DFT results

At the r²SCAN level, a Zn atom (bonded to 4 O; 3.39 Å from the defect) at an O vacancy holding one H (charge +1; as H on metal; the missing O was bonded to 1 In, 1 Ga and 2 Zn; nearest metals Ga at 2.0 Å, Zn at 2.2 Å, Zn at 2.4 Å, In at 3.0 Å and Ga at 3.1 Å) in glassy InGaZnO₄ (remark: such values missed their lab check; a learned potential made the glass; the sign means little, as η is near 1) shows a ⁶⁷Zn C_Q of 27.6 MHz and a η_Q of 0.92.